## monoclinic Ta₂O₅(100) with a monoclinic ScAl₃N₄(010) [wurtzite (11-20)] overlayer
r2SCAN+rVV10 with HSE06 band edges results
valence band discontinuity ΔEv (positive if higher in ScAl₃N₄): 0.65 eV
conduction band discontinuity ΔEc (positive if higher in ScAl₃N₄): 1.00 eV